Calculated properties

| Compound | System | Method | Remark | Minimum Cu–Al separation [angstrom] | Grain boundary expansion relative to the clean boundary, measured along the boundary normal [angstrom] |
|---|---|---|---|---|---|
| Cu at the Σ3 (112)[1-10] symmetric tilt grain boundary in fcc Al | substituting for Al, 1.28 solute atoms per nm² | DFT (r2SCAN) | the solute changed the boundary's structure | 2.61 | -0.34 |